{"compound": "Si(100)(2×1)-Cl, one Cl atop each dimer atom", "system": "etch step (*Si)2(*SiCl)SiCl + Cl(g) → Si-Cl-Si, with the radical bridging the two atoms whose bond has parted (Cl• breaking the Si-Si dimer bond; doped with P; P in place of a subsurface Si, two bonds from the site), 1.18 nm² cell", "method": "r²SCAN+rVV10", "remark": "a structure isn't fully relaxed", "new Si–Cl bond length in the product [Å]": 2.25}